DFT results

With PBEsol, we obtain for the (110) facet of cobalt monogermanide (CoGe) (Pm$\bar{3}$m, #221) (film thickness 12.2 Å) a surface energy of 0.8 J/m2. With optB88-vdW, we obtain for the (100) facet of GeMoSi (Cmmm, #65) (film thickness 7.0 Å) a density of states within about 0.2 eV of the Fermi level of 0.727 states/eV per atom. Calculations on Cu$_{7}$Pd (Pmmm, #47) with MACE-MPA-0 (machine-learned potential) yield a formation energy of 0.0 eV/atom. With PBEsol, we obtain for the (001) facet of GeMgO$_{2}$ (Pnma, #62) (film thickness 10.1 Å) a calculated smallest direct gap of 1.963 eV. With r2SCAN, we obtain for Mn on the Ru site (Mn$_{\mathrm{Ru}}$) in NiRuSi$_{4}$ (P4/mmm, #123) (1 out of 4) (remark: doubtful: it includes the strain energy of another functional's geometry) a substitution energy of 0.9 eV. With PBEsol, we obtain for the (11-20) surface of WMoC (P3m1) (4.6 Å film) a work function of 4.2 eV. Calculations on a neutral Sc-on-Y antisite in YScIn2N4 (R-3m) (32-atom cell, from the pure elements) with LAK (remark: doubtful: it includes the strain energy of another functional's geometry) yield a formation energy of -0.3 eV. In experiments on Tl3AsSe3 (R3m), the band gap is 1.3 eV. Calculations on thallium arsenic selenide (Tl$_{3}$AsSe$_{3}$) (R3m, #160) with HSE06@PBE yield a calculated band gap of 1.2 eV. Measurements on bulk HfO2 (phase not stated) find a smallest direct gap of 5.9 eV. With HSE06@PBE, we obtain for the (100) surface of rutile HfO2 (P42/mnm) (12.1 Å film) a calculated smallest direct gap of 5.846 eV. Calculations on a neutral Al vacancy in Ga2AlSb3 (I-4m2) (under -1% of biaxial strain in the (001) plane, 30-atom cell, from the pure elements) with LDA (remark: doubtful: it includes the strain energy of another functional's geometry) yield a formation energy of 2.4 eV. Experiment gives MgS (Fm-3m) a refractive index of 2.268 (at 589 nm, 298 K). Experiment gives MgS (rock salt, Fm-3m) an electronic permittivity of 5.1. With PBE, we obtain for magnesium sulfide (MgS) (F$\bar{4}$3m, #216) a mean electronic relative permittivity of 4.023, a long-wavelength refractive index (mean over directions) of 2.006 and a birefringence (extraordinary less ordinary index) of 0.000. With LDA, we obtain for the (110) facet of AgAl$_{2}$Cu (Pmmm, #47) (film thickness 4.1 Å) a work function of 4.4 eV. Calculations on an isolated sheet of SbScSnTe$_{4}$ with PBE yield an ionization energy of 5.0 eV. With MACE-MPA-0 (machine-learned potential), we obtain for a neutral N vacancy (site 2 of 2) in β-Nb2N (P-31m) (27-atom cell, N-rich) a formation energy of 3.3 eV. With LDA, we obtain for O$_{8}$SbTaY$_{2}$ (P2, #3) (remark: doubtful: it includes the strain energy of another functional's geometry) a formation energy of -3.2 eV/atom. With r2SCAN, we obtain for the (0001) surface of RhPd2 (P-3m1) (6.7 Å film) a work function of 5.1 eV. Calculations on a neutral Pb-site vacancy (V$_{\mathrm{Pb}}$) in Pb$_{2}$Se$_{3}$Sn (P$\bar{3}$m1, #164) (supercell of 24 atoms) with LDA yield a calculated gap between filled and empty levels of 0.117 eV. Calculations on RuIrCo (Imm2) with PBE yield a formation energy of 0.0 eV/atom. With PBEsol, we obtain for a neutral Si-site vacancy (V$_{\mathrm{Si}}$) (7-fold site) in NiSi$_{4}$Ti (R$\bar{3}$m, #166) (supercell of 24 atoms) a mean outward shift of the defect site's first shell of neighbours of -0.011 Å and a largest shift of a host atom of 0.089 Å. With GFN1-xTB (tight binding), we obtain for Sb on the Ge site (Sb$_{\mathrm{Ge}}$) (next to 1 Ge and 3 Si) in ordered Ge$_{0.75}$Si$_{0.25}$ (R3m, #160) (1 out of 21) a calculated gap between filled and empty levels of 0.000 eV. With PET-OMat-S (machine-learned potential), we obtain for PdPtSSe$_{3}$ (P2$_{1}$, #4) (remark: doubtful: it includes the strain energy of another functional's geometry) a formation energy of -0.3 eV/atom. Calculations on an isolated sheet of Janus PtSSe (P3m1, #156) (1 layer thick) with LDA (remark: doubtful) yield an ionization energy of 6.5 eV. Calculations on Pb6Sn2Se3Te5 (Amm2) with SevenNet-0 (machine-learned potential) yield a volume of 33 Å³/atom. Calculations on BiLaSe$_{4}$Y$_{2}$ (P4/mmm, #123) with LDA yield a bulk modulus of 78 GPa. Calculations on a neutral Li interstitial in GeSi7 (P-43m) (32-atom cell, Si-rich) with PBEsol yield a formation energy of 0.1 eV. With r2SCAN+D3(BJ), we obtain for an isolated sheet of ordered WS$_{0.5}$Se$_{1.5}$ (C2/m, #12) (2 layers thick) an ionization energy of 5.0 eV. Calculations on a neutral Sn-site vacancy (V$_{\mathrm{Sn}}$) (site 1 of 4) in ordered SnS$_{0.25}$Se$_{1.75}$ (Pm, #6) (supercell of 24 atoms) with HSE06@PBE yield a calculated widest gap near the Fermi level of 0.912 eV and a calculated gap between filled and empty levels of 0.912 eV. In the lab, AuScSn (F-43m) shows a = 6.419 Å (MgAgAs type). Calculations on half-Heusler AuScSn with PBEsol yield a lattice constant a of 6.420 Å. With PBE, we obtain for a neutral Ru vacancy in B20 RuGe (P213) (32-atom cell) a calculated gap between filled and empty levels of 0.000 eV. Calculations on Ti on the Fe site (Ti$_{\mathrm{Fe}}$) in alpha-bismuth ferrite (1 out of 6) with r2SCAN+rVV10 (remark: doubtful: the moment doesn't fit the electron count, so bands are partly filled on this k-mesh) yield a net spin moment of the cell of 4.125 μB and a largest spin moment on one atom of 3.752 μB. With PBEsol, we obtain for the (001) facet of Al$_{2}$Cu$_{3}$ (C2/m, #12) (film thickness 8.5 Å) a mean distance to the nearest neighbour of 2.462 Å, a distance between the film's outermost nuclei of 7.101 Å and a shortest distance between two atoms of 2.433 Å. Calculations on SnSi2S3O3 (P1) with PBE+D3 (remark: doubtful) yield a hole mass (harmonic mean over directions) of 1.939 m_e.